Computed values

DFT-r2SCAN predicts that the Ru2Sm (10-11) surface (P63/mmc, No. 194) (top layer SmRu, then Sm) has a work function φ of 2.9 eV.
DFT-r2SCAN predicts that the (10-12) surface of La2Cu2GeSi (P-6m2) (ending in CuSi over 2 La) has a work function φ of 3.3 eV.